DFT results

At the HSE06 level, K4MgP14 (P1) shows a theoretical Eg of 3.04 eV.

According to G0W0@r2SCAN, with spin-orbit coupling where it matters, at 300 K, lead niobate (PbNb2O6) (C2/c) has a DOS mass of holes mdh from G0W0 quasiparticle bands of 6.13 m₀.

According to r2SCAN, Cu2ZnTiTe4 (I-4) has a total magnetic moment per atom of 0.00 Bohr magnetons per atom.

According to Meep, on r2SCAN, Pd5Au2O8 (Immm) has a WGP extinction ratio at 193 nm of 26.9 dB and a 193 nm transmittance as a wire-grid polarizer of 28 %.

At the r2SCAN+rVV10 level, Na3Sc3Zr2O6N2 (R-3m) shows a cell volume per atom of 11.7 Å^3/atom.

At the r2SCAN+rVV10 level, Na3BiSe3 (I-43m) shows a modulus of rigidity of 8 GPa and an E of 21 GPa.

At the r2SCAN with independent particles and HSE06's gap, at 589 nm level, ZnAl3ZrN5 (R3m) (gap: HSE06, wavelength: 589, thickness: 500) shows an index of refraction at λ = 589 nm (if hν is below the direct bandgap) of 2.40 and a Δn at 589 nm (for hν < direct Eg) of 0.038.

According to r2SCAN, Th6Mn23-type Zr6Fe23 (Fm-3m) (remark: the magnetic order is undecided) has a highest magnetic moment on any atom of 2.81 μ_B, a saturation magnetisation μ_0M_s of 1.45 T and an abs(P(EF)) of 33 %.

According to r2SCAN, the (102) TiRu4BeSi2 surface (I41/amd) has a WF of 4.66 eV.

According to strained cells' stresses (r2SCAN+rVV10), Cu3TaTe4 (P-43m) (temperature: 900, bands: hse06, carriers: electrons, doping: 19) has a longitudinal modulus used as AMSET input of 72 GPa.

At the r2SCAN+D4 level, zirconium(IV) selenide (ZrSe2) (R-3m) shows a cell volume per atom of 26.8 Å^3/atom.

According to PBEsol, AcMg2Si2 (P4/mmm) has a total magnetic moment per atom of 0.00 Bohr magnetons per atom.

At the r2SCAN level, Ba3LaAlGeO8 (Pc) shows a total magnetic moment per atom of 0.00 Bohr magnetons per atom.

According to r2SCAN+rVV10, the (102) surface of AcTa2O6 (P4/mmm) has a surface energy γ of 1.45 J/m².

According to r2SCAN, actinium sesquioxide (Ac2O3) (C2/m) has a density of 9.01 g/cm³, an energy relative to the most stable decomposition products of 24 meV per atom and an E_coh of 6.68 eV atom⁻¹. Measurements on Ac2O3 (hexagonal La2O3 type, P-3m1) find a density of 9.19 g/cm³ (X-ray diffraction).

According to r2SCAN, Mg3BeS4 (I-42m) has a density of 2.14 g/cm³, an energy relative to the most stable decomposition products of 63 meV per atom and an E_coh of 4.09 eV atom⁻¹.

According to PBEsol, Mg4Ti2O3N3 (P-3m1) has a total magnetic moment per atom of 0.00 Bohr magnetons per atom.

At the r2SCAN+U level, spinel MnRh2O4 shows a bulk elastic modulus of 189 GPa.

At the a calculation of effective masses (r2SCAN on HSE06's structure, without spin-orbit coupling) level, Ti3SnO8 (P-4m2) shows a splitting between the lowest and next conduction bands at the conduction band minimum of 0.33 eV, a minimum splitting between the top two valence bands near the VBM of 0.00 eV, a lowest hole effective mass in any crystal direction of 3.43 m₀, an effective hole mass mh* along the direction of largest mass of 3.62 m₀, an energy separation between the VBM and the opposite-spin valence band edge of 0.00 eV and a vertical energy spacing from the valence band edge to the next band below of 0.10 eV.

At the r2SCAN level, Ag3Zn3In (I4mm) shows a cell volume per atom of 16.8 Å^3/atom.

According to r2SCAN+U, Ba3Mn7O10 (Pmmn) has a theoretical minimum direct band gap of 1.90 eV.

According to r2SCAN, CrV3N4 (P-6m2) has a 300 K resistivity of 8-nm-wide square nanowires calculated with the r²SCAN functional of 14.7 micro-ohm cm.

According to HSE06, WB2S4 (R3m) has a theoretical minimum direct band gap of 2.68 eV.

At the r2SCAN with the gap of HSE06, with independent particles level, Cs4Mg2CdZn3Te8 (C2) shows a film k at 248 nm of 1.65 and a refractive index n of the film at 248 nm of 2.77.

At the r2SCAN level, Rb2K4O (P-6m2) shows a formation energy per atom of -0.47 eV atom⁻¹.

According to r2SCAN, K2LiVO4 (P21/c) has a modulus of rigidity of 11 GPa and an E of 31 GPa.

At the Boltzmann equation in PET-MAD, on a structure that the potential relaxed and DFT didn't level, CsRb2TlRe4Te8Se2 (R3) (temperature: 300) shows a MLIP-BTE fraction of phonon thermal conductivity arising from intermode tunneling at room temperature of 80.00 %, a fractional four-phonon scattering rate Γ4/Γ_tot of heat-carrying phonons at room temperature from the Boltzmann transport equation (BTE) using an ML interatomic potential of 13.0 %, a mean free path above which phonons carry half of the heat at room temperature (Boltzmann transport, machine-learned potential) of 3.9 nm, a κ_lat (a axis, 300 K, MLIP-BTE) of 0.14 W m⁻¹ K⁻¹, a κ_lat along the b axis at room temperature from the phonon Boltzmann equation with a machine-learned potential of 0.14 W m⁻¹ K⁻¹ and a c-axis lattice thermal conductivity at room temperature from the Boltzmann transport equation with a machine-learned potential of 0.13 W m⁻¹ K⁻¹.

At the r2SCAN+U level, Rb2Ni2(SO4)3 (P213) (remark: the magnetic order is undecided) shows a highest magnetic moment on any atom of 1.76 μ_B, a saturation magnetisation μ_0M_s of 0.00 T and a lowest energy among non-FM spin configurations, referenced to FM of -2 meV per magnetic atom.

According to r2SCAN+rVV10, BaCu2SiTe4 (I-42m) has a cell volume per atom of 29.3 Å^3/atom.

According to r2SCAN, V7Fe9Sb8 (F-43m) has a total magnetic moment per atom of 0.27 Bohr magnetons per atom.

At the r2SCAN+U level, the (010) surface plane of lithium nickel phosphate (LiNiPO4) (Cmcm) (same orientation, cut at a different position) (remark: may be polar) shows a surface energy γ of 2.33 J/m².

According to r2SCAN, Pt2Be2Tl (I4/mmm) has a total magnetic moment per atom of 0.00 Bohr magnetons per atom.